We ran r2SCAN+rVV10 on the reaction Al(C2H5)* + F* + Zn(C2H5)2(g) → Al(C2H5)2* + ZnF(C2H5)(g) at a top Al atom (originally bonded to 5 F) on surface site with coordination number 5 on α-AlF3(01-12) (1.92 nm² surface cell) (remark: not checked against measurements; a state may be metastable) and found that its ligand-uptake reaction energy is 2.79 eV.